An In atom (bonded to 5 O; 3.65 Å from the defect) at an O vacancy (charge 0; the missing O was bonded to 1 In, 1 Ga and 2 Zn; nearest metals In at 1.7 Å, Zn at 1.9 Å, Zn at 2.1 Å, Ga at 2.6 Å and In at 3.3 Å) in InGaZnO4 in the amorphous phase was studied in HSE06 on r2SCAN geometries (remark: such values missed their lab check, which had only other elements; a learned potential made the glass), where its indium-115 quadrupolar coupling C_Q equals 182 MHz.